Compound, Symmetry, System, Theory, Remark, Result
AgBi3O2(PO4)2, "P1, no. 1", "N dopant on an O site (NO), 1a site at (0.21, 0.51, 0.73)", HSE, further charges may be stable, (0/1-) CTL above the VBM 0.64 eV; (0/1-) CTL below the CBM 3.08 eV
AgGaSeS, "I212121, no. 24", vacancy on the S sublattice (VS), r2SCAN with HSE06 band edges, -, (2+/0) CTL above the VBM 0.67 eV; (2+/0) CTL below the CBM 1.19 eV; (0/1-) CTL above the VBM 1.47 eV; (0/1-) CTL below the CBM 0.40 eV
ZnIn2Se2S2, "P1, no. 1", "N dopant on a Se site (NSe), 1a site at (0.13, 0.64, 0.73)", r2SCAN+rVV10 with HSE06 band edges, -, (0/1-) CTL above the VBM 1.03 eV; (0/1-) CTL below the CBM 1.15 eV
α-yttrium sulfofluoride, -, vacancy on the S sublattice (VS), HSE, further charges may be stable, (2+/1+) CTL above the VBM 2.19 eV; (2+/1+) CTL below the CBM 0.09 eV; (1+/0) CTL above the VBM 2.26 eV; (1+/0) CTL below the CBM 0.02 eV
Sc2In4O9, P-3c1, "O vacancy, site 12g at 0.04 0.36 0.92", DD-RSH-CAM, further charges may be stable, (2+/1+) CTL above the VBM 3.51 eV; (2+/1+) CTL below the CBM 1.54 eV; (1+/0) CTL above the VBM 3.65 eV; (1+/0) CTL below the CBM 1.40 eV
Cu2ScGaO4, "P-3m1, no. 164", "vacancy on the O sublattice (VO), 2d position, fractional coordinates 1/3, 2/3, 0.42", DD-RSH-CAM, further charges may be stable, (2+/1+) CTL above the VBM 0.75 eV; (2+/1+) CTL below the CBM 2.51 eV; (1+/0) CTL above the VBM 1.46 eV; (1+/0) CTL below the CBM 1.81 eV
fergusonite LuNbO4, C2/c, Ce on Lu's site, HSE, -, (1+/0) CTL above the VBM 2.88 eV; (1+/0) CTL below the CBM 2.35 eV
half-Heusler ScAuSn, F-43m, interstitial Au, DD-RSH-CAM, -, (0/1-) CTL above the VBM 0.03 eV; (0/1-) CTL below the CBM 0.09 eV